Within optB88-vdW, Cs$_2$Rb$_2$OBr$_2$ [I4/mmm, tetragonal] is found to have a mean atomic volume of 37 Å^3/atom.

Ta$_2$V$_2$CN [P$\bar{3}$m1, trigonal] was studied in hybrid DFT (HSE06), where its average DOS within approximately ±0.2 eV of the Fermi level equals 0.330 states/eV per atom, its G$_{Hill}$ equals 136.8 GPa, its Young's modulus (Voigt–Reuss–Hill average) equals 349.7 GPa, its C$_{11}$ equals 498.6 GPa, its C$_{12}$ equals 139.3 GPa and its C$_{13}$ equals 146.5 GPa.

Within hybrid DFT (HSE06), Cu3AsSe4 [P-43m] (at 0.5 GPa) is found to have a calculated electronic band gap of 0.0 eV. As measured, Cu3AsSe4 (I-42m) at ambient pressure has a band gap of 0.88 eV (298 K).

Within HISS, ordered Cd$_{0.4}$Hg$_{0.6}$Te [R3m, rhombohedral] ((0001)-plane biaxial strain: -3%) is found to have a calculated smallest direct gap of 0.761 eV, a ΔE vs. the undeformed cell of 16.78 meV atom⁻¹ and an average in-plane stress (tensile positive) of -2.636 GPa.

Within PET-MAD-S 1.6 (machine-learned potential), Mg5ZnTe6 [P-31m] (-1% uniaxial strain along [0001]) is found to have a mean atomic volume of 26 Å^3/atom.

Within rev-vdW-DF2, AgCuAl$_3$ [I4mm, tetragonal] is found to have an average DOS within approximately ±0.2 eV of the Fermi level of 0.336 states/eV per atom.

Mg$_2$HgO$_3$ [P4$_2$/mmc, tetragonal] was studied in DFT (r2SCAN), where its ΔE$_f$ equals -1.9 eV atom⁻¹.

ZnLaPt [P4/nmm, tetragonal] was studied in MACE-MPA-0 (machine-learned potential), where its C$_{44}$ equals 28.93 GPa, its Voigt-Reuss-Hill Poisson ratio ν$_{VRH}$ equals 0.386, its longitudinal sound speed in the polycrystalline material equals 3.146 km/s, its polycrystalline transverse sound velocity equals 1.354 km/s and its Debye temperature from elastic constants equals 162.5 K.

Ti$_4$W [R$\bar{3}$m, rhombohedral] was studied in DFT (PBEsol) (remark: without LO-TO splitting), where its ω$_{max}$(Γ) equals 242 cm^-1.

IrIn2 [Fm-3m] was studied in DFT (r2SCAN), where its bulk modulus B$_0$ equals 121 GPa.

Ti$_2$Nb$_2$C$_3$ [I4/mmm, tetragonal] was studied in MS-B86bl (remark: doubtful: it includes the strain energy of another functional's geometry), where its ΔE$_f$ equals -0.7 eV atom⁻¹.

Within hybrid DFT (HSE06), LuMo$_5$ [P4/mmm, tetragonal] (+1% strain applied along the [100] axis) (remark: without LO-TO splitting) is found to have an ω$_{max}$(Γ) of 277 cm^-1.